Computed values

Formula & Space group & System & Method & Remark & Result \\
\hline
aluminium nitride (11$\bar{2}$0) & - & 7.8 Å film & PBEsol & doubtful: it includes the strain energy of another functional's geometry & specific surface energy 2.39 J m-2 \\
InSb$_{3}$SeTe$_{5}$ & Pm & atomically thin sheet, 1 layer & PBE+D3(BJ) & - & ΔH$_{f}$ -0.10 eV/atom \\
W3MoS7Te & Cm & sheet, 1 layer & r2SCAN+D3(BJ) & - & cleavage energy E$_{cl}$ 0.43 J m-2 \\
Na$_{6}$SbPS$_{8}$ & P$\bar{4}$ & - & r2SCAN+D3(BJ) & - & m$_{h}$* (harmonic average over directions) 1.190 mₑ \\